initially clean Ge(100)-p(2×2) with buckled dimers after adsorption of 1.6 HCl molecules per nm², removal of one surface atom as GeCl2(g), 1.28 nm² cell
functional: rev-vdW-DF2//r2SCAN+rVV10
remark: not checked against measurements; an upper bound
energy required for removal at the least strongly held site found, any ligands being taken from the surface: 3.07 eV

gaseous BCl2Br⁺, doublet, cation of: bromodichloroborane
functional: ωB97X-D3(BJ)
ZPE correction: 0.185 eV

o-HfO$_{2}$ (Pca2₁, polar), (011) film at 0% biaxial strain, single domain, axis 1 the long one and 3 along the polarization as counted from fluorite
functional: DFT (PBEsol)
remark: not checked against measurements
C44: 92 GPa
C55: 93 GPa
C66: 135 GPa

PH$_{3}$(ads) on Co(0001)
functional: rev-vdW-DF2
remark: some starts fell apart, so it may be short-lived
change in zero-point energy upon adsorption: 0.08 eV
sum of net atomic Bader charges over the adsorbate: 0.11 e
work function change upon adsorption at one adsorbate per 0.85 nm²: -0.70 eV
wavenumber of the stiffest harmonic adsorbate mode: 2309 cm^-1